Calculated properties

Compound, Space group, Case, Method, Distance between the W-W neighbours that the load stretches most (at 0% tensile strain) [Å], Distance between the W-W neighbours that the load stretches most (at 1% tensile strain) [Å], Distance between the W-W neighbours that the load stretches most (at 2.5% tensile strain) [Å], Distance between the W-W neighbours that the load stretches most (at 5% tensile strain) [Å], Distance between the W-W neighbours that the load stretches most (at 7.5% tensile strain) [Å], Distance between the W-W neighbours that the load stretches most (at 10% tensile strain) [Å]
W, Im-3m, "ordered alloy with Zn on 1 of 16 W sites, neutral W15Zn cell of symmetry Pm-3m, in tension along [100], other stresses relaxed", r²SCAN, 3.176, 3.210, 3.263, 3.351, 3.440, 3.528